DFT results

wurtzite aluminium nitride, Y at the Al position (Y_Al), charge +1, spin 1/2, about Cs symmetry, nucleus: Al with 4 N at 1.86 to 1.90 Å, 5.27 Å from the atom with the most spin, mean of 2 alike / r2SCAN on HSE06 geometries / e²qQ/h of ²⁷Al 2.33 MHz / integrated spin magnetization in the atom's Voronoi volume 0.000 electrons
α-Al2O3 (R-3c), Si on Al's site next to interstitial O, charge 0, spin 1/2, about C1 symmetry, nucleus: Al with 7 O at 1.87 to 2.15 Å, 1.87 Å from the atom with the most spin / PBEsol on HSE06 geometries (remark: this charge is never the stable one) / e²qQ/h of ²⁷Al 2.15 MHz / integrated spin magnetization in the atom's Voronoi volume -0.004 electrons